Computed values

LDA gives Cd$_4$Zn$_2$Se$_3$STe$_2$ (space group C2, #5) a conduction-band effective mass of 0.06 m₀.
GGA-PBEsol predicts that Ti$_2$RuZn (space group P4/mmm, #123) has an average volume per atom of 14.5 Å^3/atom.
r²SCAN gives LaY$_2$In (space group P4/mmm, #123) a C13 of 31.05 GPa, a C33 of 48.66 GPa, a C44 of 39.94 GPa, a Poisson's ratio from the Hill-averaged bulk and shear moduli of 0.229, a longitudinal acoustic velocity (polycrystalline average) of 3.537 km s⁻¹ and a transverse elastic wave velocity in the polycrystal of 2.097 km s⁻¹.
AM05 predicts that TiPdNiGa (space group F-43m, #216) has a density of states within about 0.2 eV of the Fermi energy of 0.829 states/eV per atom and a Fermi-surface average of v$_F$ of 2.781 10⁵ m/s.
GGA-PBEsol gives barium digermanate (space group C2/c, #15) a computed lowest direct bandgap of 2.268 eV.
LDA predicts that CuAgHgSnS$_4$ (space group I-4, #82) has a highest phonon frequency at q = 0 for the cell used in the calculation of 334.0 cm⁻¹ and a ΔE$_{mix}$ vs. I-42m Cu$_2$HgSnS$_4$ and I-42m Ag$_2$HgSnS$_4$ of -3.801 meV/atom.
Stillinger-Weber (force field) predicts that Cd$_6$SeS$_3$Te$_2$ (space group C2, #5) has a Voigt–Reuss–Hill shear modulus of 28.84 GPa, a Young's modulus E in the Hill approximation of 72.90 GPa, a highest phonon frequency at q = 0 for the cell used in the calculation of 365.9 cm⁻¹, a ΔE$_{mix}$ vs. I-4m2 Cd$_3$Se$_2$Te and I-4m2 Cd$_3$S$_2$Te of 1.517 meV/atom, a Poisson's ratio from the Hill-averaged bulk and shear moduli of 0.264 and a longitudinal acoustic velocity (polycrystalline average) of 4.067 km s⁻¹.
PET-OMat-S (machine-learned potential) predicts that TiSi$_4$C$_5$ (space group Cm, #8) has a Voigt–Reuss–Hill shear modulus of 72.38 GPa, a Young's modulus E in the Hill approximation of 184.8 GPa, a Poisson's ratio from the Hill-averaged bulk and shear moduli of 0.277, a longitudinal acoustic velocity (polycrystalline average) of 8.489 km s⁻¹, a transverse elastic wave velocity in the polycrystal of 4.718 km s⁻¹ and an elastic Debye temperature θ$_D$ of 698.2 K.
SevenNet-l3i5 (machine-learned potential) gives Zn$_3$Te$_2$Se (space group Immm, #71) a wavenumber of the lowest-lying optical phonon at the Brillouin zone centre (negative if imaginary) of -81.19 cm⁻¹.
GGA-PBEsol gives NiAs-type MgTe (space group P63/mmc) (+1.5% biaxial strain in the (0001) plane, other dimensions held) a wavenumber of the lowest-lying optical phonon at the Brillouin zone centre (negative if imaginary) of 90.07 cm⁻¹, an orientationally averaged electronic relative permittivity ε$_r$,∞ of 9.110, a direction-averaged n(0) of 3.018 and a birefringence (n$_e$ − n$_o$) of 0.022.
r²SCAN predicts that MgHgSe$_2$ (space group C2/m, #12) has a formation enthalpy of -0.80 eV per atom.
rev-vdW-DF2+U gives VFeF$_6$ (space group R-3, #148) (+2% biaxial strain in the (0001) plane) a magnetic moment of 0.38 Bohr magnetons per atom.
optB88-vdW gives Ti2Ru (space group P4/mmm) a density of states within about 0.2 eV of the Fermi energy of 0.893 states/eV per atom.
rVV10 predicts that CaClI (space group P3m1, #156) (remark: without LO-TO splitting) has a highest Γ-point phonon frequency of 210 cm⁻¹.
HSE06 predicts that Nb$_4$Ru (space group I4/m, #87) has a density of states within about 0.2 eV of the Fermi energy of 0.504 states/eV per atom.
r²SCAN predicts that CsAgCdSe$_2$ (space group Cmme, #67) has an ε$_s$ of 9.8.
r²SCAN+rVV10 gives GeSc$_2$Te$_4$ (space group R-3m, #166) (+0.5% biaxial strain in the (0001) plane) (remark: without LO-TO splitting) a highest Γ-point phonon frequency of 247 cm⁻¹.
r²SCAN gives ScZr$_2$N$_3$ (space group P-3m1, #164) (on the lattice of YZr2N3) a density of states within about 0.2 eV of the Fermi energy of 0.284 states/eV per atom.
r²SCAN predicts that W$_2$ZnSe$_4$ (space group Fd-3m, #227) has a wavenumber of the lowest-lying optical phonon at the Brillouin zone centre (negative if imaginary) of -279.3 cm⁻¹.
r²SCAN gives In$_4$AlAs$_4$Sb (space group R3m, #160) (+1.5% shear strain between [1-100] and [11-20]) an E$_{strain}$ of 0.658 meV/atom and a shear component of the stress tensor of 0.490 GPa.
r²SCAN+D3(BJ) predicts that Sc$_6$YGaO$_{12}$ (space group R-3, #148) has a direction-averaged hole mass m$_h$ (harmonic mean) of 3.036 m₀, a highest phonon frequency at q = 0 for the cell used in the calculation of 659.5 cm⁻¹ and a ΔE$_{mix}$ vs. R-3 Sc$_3$YO$_6$ and R-3 Sc$_3$GaO$_6$ of -20.12 meV/atom.
TPSS gives Sc$_2$SbSe (space group P4/mmm, #123) a formation enthalpy of -1.33 eV per atom.
GGA-PBEsol gives MgCd$_2$Te$_3$ (space group P3m1, #156) a formation enthalpy of -0.53 eV per atom.
revPBE0 gives lanthanum orthotantalate (space group C2/m, #12) (on the lattice of LuTaO4) a computed lowest direct bandgap of 6.438 eV.
MS-B86bl predicts that Sc$_2$ZrIn (space group Pmmm, #47) has a Fermi-surface average of v$_F$ of 2.352 10⁵ m/s.
r²SCAN gives YSH (space group P6$_3$/mmc, #194) (+2% biaxial strain in the (11-20) plane, other dimensions held) an E$_{strain}$ of 8.515 meV/atom and a half-trace of the in-plane stress tensor (compression negative) of 4.277 GPa.
HSE06 gives Hf$_2$NiGa (space group P4/mmm, #123) a density of states within about 0.2 eV of the Fermi energy of 0.717 states/eV per atom and a Fermi-surface average of v$_F$ of 3.321 10⁵ m/s.
r²SCAN gives Hf$_2$TiN$_2$ (space group R3m, #160) a ρλ figure of merit for c-axis transport of 15.61 10⁻¹⁶ Ω m².
r²SCAN gives AuNi$_7$ (space group Fm-3m, #225) a formation enthalpy of 0.10 eV per atom.
r²SCAN gives In2GaP2As (space group I-4m2) (+1.5% biaxial strain in the (001) plane) a unit-cell edge length a of 4.166 Å, a lattice parameter c of 17.29 Å, a density ρ of 4.827 g/cm3, a mean nearest-neighbour (NN) spacing of 2.505 Å, a smallest first-neighbour distance of phosphorus of 2.433 Å and a longest P bond length in the first coordination shell of 2.560 Å.
r²SCAN predicts that half-Heusler TiPtGe (remark: doubtful) has an ε$_s$ of 22.5.
MACE-MPA-0 (machine-learned potential) gives TaNbTe2 (space group P-62m) (remark: doubtful: it relaxed to a cell whose proportions differ from the given one's by over 8%) a Voigt–Reuss–Hill shear modulus of 58.40 GPa, a Young's modulus E in the Hill approximation of 155.1 GPa, a highest phonon frequency at q = 0 for the cell used in the calculation of 179.8 cm⁻¹, a Poisson's ratio from the Hill-averaged bulk and shear moduli of 0.328, a longitudinal acoustic velocity (polycrystalline average) of 4.636 km s⁻¹ and a transverse elastic wave velocity in the polycrystal of 2.348 km s⁻¹.